interstitial H in amorphous In-Ga-Zn oxide (In:Ga:Zn = 3:1:2), 28 sampled sites that can trap electrons, Fermi level at the conduction band minimum / HISS (remark: a learned potential made the glass) / share of sites most stable in charge state +1: 100 %
interstitial hydrogen in low-density amorphous InGaZnO4 (5.53 g/cm³), 32 sampled electron trap sites, EF at the CBM / r²SCAN (remark: a learned potential made the glass) / share of sites most stable in charge state +1: 100 %